* Sc2ZrPdPt2 (C2/c), +2% biaxial strain in the (001) plane: PBEsol lowest optical phonon at the zone centre (negative if imaginary) -56.72 cm⁻¹
* CdIn<sub>4</sub>P<sub>4</sub>Se (#160), +2.4% [1-100]/[11-20] shear strain: HSE06 lowest optical phonon at the zone centre (negative if imaginary) 34.19 cm⁻¹